ωB97M-V//ωB97X-D3(BJ) run on the gas-phase ion-pair formation e⁻ + WSCl2 → WSCl⁺ + Cl⁻ + e⁻ (remark: not checked against measurements; a ground state's spin is unsure) finished: thermochemical threshold energy at 0 K = 9.25 eV
ωB97M-V//ωB97X-D3(BJ) run on reaction SeOF(g) + e⁻ → SeO(g) + F⁻(g) (remark: not checked against measurements) finished: thermochemical threshold energy at 0 K = 0.08 eV
PBE0-D3(BJ)//ωB97X-D3(BJ) run on gas-phase electron-impact dissociative ionization RhCl₄ + e⁻ → Cl⁺ + RhCl₃ + 2e⁻ (remark: not checked against measurements; a ground state's spin is unsure) finished: thermochemical threshold energy at 0 K = 15.03 eV
CCSD(T)//ωB97X-D3(BJ) run on gas-phase ion-pair formation e⁻ + Si2H5(NiPr2) → SiH3SiHN(CH(CH3)2)2⁺ + H⁻ + e⁻, parent molecule: (diisopropylamino)disilane (remark: not checked against measurements) finished: thermochemical threshold energy at 0 K = 8.68 eV
r²SCAN-D4//ωB97X-D3(BJ) run on gas-phase dissociative electron attachment e⁻ + WO2(OMe) → WO2⁻ + OCH3 (remark: not checked against measurements) finished: thermochemical threshold energy at 0 K = 2.73 eV
PBE0-D3(BJ)//ωB97X-D3(BJ) run on the gas-phase dissociative ionization e⁻ + InO2 → InO + O⁺ + 2 e⁻ (remark: not checked against measurements) finished: thermochemical threshold energy at 0 K = 16.15 eV
PBE0-D3(BJ)//ωB97X-D3(BJ) run on gas-phase dissociative electron attachment e⁻ + Ir(thd)(CO) → Ir(thd)⁻ + CO, thd: 2,2,6,6-tetramethyl-3,5-heptanedionato (remark: not checked against measurements; a ground state's spin is unsure) finished: thermochemical threshold energy at 0 K = 2.64 eV
B2GP-PLYP-D3(BJ)//ωB97X-D3(BJ) run on gas-phase electron-impact dissociative ionization WCl₂Br₂ + e⁻ → Cl⁺ + WClBr₂ + 2e⁻ (remark: not checked against measurements) finished: thermochemical threshold energy at 0 K = 16.86 eV
ωB97M-V//ωB97X-D3(BJ) run on ion-pair production in the gas phase (e + CHF₂CHF₂ → CHF₂CHF⁺ + F⁻ + e), parent molecule: 1,1,2,2-tetrafluoroethane (remark: not checked against measurements) finished: thermochemical threshold energy at 0 K = 10.93 eV
PBE0-D3(BJ)//ωB97X-D3(BJ) run on gas-phase dissociative ionization e⁻ + BCl(NMe2) → B(NMe2) + Cl⁺ + 2 e⁻ (remark: not checked against measurements) finished: thermochemical threshold energy at 0 K = 17.00 eV
ωB97M-V//ωB97X-D3(BJ) run on gas-phase dissociative electron attachment e⁻ + tBuCHO → (CH3)3CCO⁻ + H, parent molecule: 2,2-dimethylpropanal (remark: not checked against measurements) finished: thermochemical threshold energy at 0 K = 3.26 eV
r²SCAN-D4//ωB97X-D3(BJ) run on dissociative electron attachment to gas-phase SnF₂Cl yielding SnF₂⁻ + Cl (remark: not checked against measurements) finished: thermochemical threshold energy at 0 K = 0.62 eV
CCSD(T)//ωB97X-D3(BJ) run on process e⁻ + TiF₂(NH₂) → TiF₂⁻ + NH₂ (DEA, gas phase) (remark: not checked against measurements) finished: thermochemical threshold energy at 0 K = 3.15 eV
ωB97M-V//ωB97X-D3(BJ) run on gas-phase DI channel e⁻ + InI₃ → 2e⁻ + InI₂⁺ + I (remark: not checked against measurements) finished: thermochemical threshold energy at 0 K = 9.89 eV
r²SCAN-D4//ωB97X-D3(BJ) run on gas-phase dissociative electron attachment e⁻ + SiH3Me → SiH2Me + H⁻ (remark: not checked against measurements) finished: thermochemical threshold energy at 0 K = 3.06 eV
CCSD(T)//ωB97X-D3(BJ) run on ion-pair production in the gas phase (e + BClBr → BBr⁺ + Cl⁻ + e) (remark: not checked against measurements) finished: thermochemical threshold energy at 0 K = 9.59 eV
CCSD(T)//ωB97X-D3(BJ) run on dissociative electron attachment to gas-phase TaOCl yielding TaCl⁻ + O (remark: not checked against measurements; a ground state's spin is unsure; lacks the spin-orbit correction) finished: thermochemical threshold energy at 0 K = 7.03 eV
B2GP-PLYP-D3(BJ)//ωB97X-D3(BJ) run on gas-phase dissociative ionization e⁻ + Cu(vtms) → Cu + SiMe3(vinyl)⁺ + 2 e⁻, vtms: vinyltrimethylsilane (remark: not checked against measurements) finished: thermochemical threshold energy at 0 K = 9.56 eV
CCSD(T)//ωB97X-D3(BJ) run on gas-phase electron-impact dissociative ionization GeCl₃I + e⁻ → I⁺ + GeCl₃ + 2e⁻ (remark: not checked against measurements) finished: thermochemical threshold energy at 0 K = 12.79 eV
ωB97M-V//ωB97X-D3(BJ) run on gas-phase dissociative electron attachment e⁻ + Te2 → Te⁻ + Te, parent molecule: ditellurium (remark: not checked against measurements) finished: thermochemical threshold energy at 0 K = 0.25 eV
B2GP-PLYP-D3(BJ)//ωB97X-D3(BJ) run on gas-phase dissociative electron attachment e⁻ + HfCpCl2 → HfCpCl + Cl⁻ (remark: not checked against measurements; a ground state's spin is unsure) finished: thermochemical threshold energy at 0 K = 1.78 eV
CCSD(T)//ωB97X-D3(BJ) run on EI fragmentation MoH(CO) + e⁻ → [CO]⁺ + MoH + 2e⁻ (gas phase) (remark: not checked against measurements) finished: thermochemical threshold energy at 0 K = 14.84 eV
ωB97M-V//ωB97X-D3(BJ) run on EI fragmentation Ti(SiCl₃)Cl₃ + e⁻ → [SiCl₃]⁺ + TiCl₃ + 2e⁻ (gas phase) (remark: not checked against measurements) finished: thermochemical threshold energy at 0 K = 9.41 eV
B2GP-PLYP-D3(BJ)//ωB97X-D3(BJ) run on the gas-phase ion-pair formation e⁻ + SiEt(OMe)3 → Si(OMe)3⁺ + C2H5⁻ + e⁻ (remark: not checked against measurements) finished: thermochemical threshold energy at 0 K = 10.20 eV
B2GP-PLYP-D3(BJ)//ωB97X-D3(BJ) run on reaction SiBr₄(g) + e⁻ → SiBr₃(g) + Br⁻(g) (remark: not checked against measurements) finished: thermochemical threshold energy at 0 K = 0.48 eV
PBE0-D3(BJ)//ωB97X-D3(BJ) run on gas-phase dissociative ionization e⁻ + PH2Me → PH2⁺ + CH3 + 2 e⁻ (remark: not checked against measurements) finished: thermochemical threshold energy at 0 K = 12.95 eV
B2GP-PLYP-D3(BJ)//ωB97X-D3(BJ) run on gas-phase dissociative ionization e⁻ + Se(iPr)Cl → Se(iPr)⁺ + Cl + 2 e⁻ (remark: not checked against measurements) finished: thermochemical threshold energy at 0 K = 11.13 eV
r²SCAN-D4//ωB97X-D3(BJ) run on the gas-phase dissociative ionization e⁻ + TaHCl4 → TaHCl3⁺ + Cl + 2 e⁻ (remark: not checked against measurements) finished: thermochemical threshold energy at 0 K = 11.39 eV
CCSD(T)//ωB97X-D3(BJ) run on gas-phase dissociative ionization e⁻ + ZrCl2(OEt) → ZrCl(OEt) + Cl⁺ + 2 e⁻ (remark: not checked against measurements; a ground state's spin is unsure) finished: thermochemical threshold energy at 0 K = 18.32 eV
ωB97M-V//ωB97X-D3(BJ) run on gas-phase DI channel e⁻ + OsBr₂ → 2e⁻ + OsBr⁺ + Br (remark: not checked against measurements; includes a large, rough spin-orbit shift) finished: thermochemical threshold energy at 0 K = 12.03 eV
r²SCAN-D4//ωB97X-D3(BJ) run on the gas-phase dissociative ionization e⁻ + BH(NHMe)2 → B(NHMe)2⁺ + H + 2 e⁻ (remark: not checked against measurements) finished: thermochemical threshold energy at 0 K = 9.87 eV
ωB97M-V//ωB97X-D3(BJ) run on gas-phase electron-impact dissociative ionization TeHBr + e⁻ → Br⁺ + TeH + 2e⁻ (remark: not checked against measurements) finished: thermochemical threshold energy at 0 K = 13.64 eV